Calculations on WSn2Se6 (space group C2/m) with optB88-vdW yield a density of states N(E) averaged over approximately E_F ± 0.2 eV of 0.497 states/eV per atom.